With DFT-r2SCAN, we obtain for tetragonal AuLa<sub>2</sub>Pd<sub>3</sub>Si<sub>4</sub> (No. 115) a plasma frequency of 4.75 eV, a rms Fermi velocity of 6.52 ×10⁵ m/s, a resistivity times mean free path of 14.4 ×10⁻¹⁶ Ω m², a lowest plasma frequency of 3.57 eV, a highest plasma frequency of 5.24 eV and a resistivity times mean free path along best axis of 12.0 ×10⁻¹⁶ Ω m².